DFT results

gaseous ZnHF, name: fluorohydridozinc / ωB97X-D3(BJ) / R_Zn–H: 1.507 Å / R_Zn–F: 1.755 Å / ∠F–Zn–H: 180 degrees
ligand redistribution Zn(C2H5)2(g) + Si2H6(g) → ZnH(C2H5)(g) + CH3CH2SiH2SiH3(g) / ωB97X-D3(BJ) / interatomic distance R(Zn-H) of the newly created bond in the first product: 1.54 Å / Mayer bond order of the new Zn-H bond in the first product: 0.94 / net atomic charge of Zn in the first product by Hirshfeld partitioning: 0.41 e / new Si–C bond length in the second product: 1.88 Å / Si-C Mayer BO (bond formed, product 2): 1.07 / Hirshfeld atomic charge of silicon at the reaction centre in the second product: 0.23 e
gaseous ZnH(NEt2) / PBE0-D3(BJ) / R(Zn-H), central atom-ligand: 1.505 Å / R(Zn-N), central atom-ligand: 1.813 Å / IAO charge on the central Zn: 1.17 e / Bader charge of the central Zn atom: 0.87 e
gaseous ZnHPh / PBE0-D3(BJ) / R(Zn-H), central atom-ligand: 1.522 Å / R(Zn-C), central atom-ligand: 1.920 Å / IAO charge on the central Zn: 1.10 e / Bader charge of the central Zn atom: 0.79 e
gaseous ZnH(hmds)⁺, doublet, cation of: (bis(trimethylsilyl)amido)hydridozinc / ωB97X-D3(BJ) / central atom–ligand distance d(Zn–H): 1.512 Å / R_Zn–N: 1.914 Å / ∠H–Zn–N: 180 degrees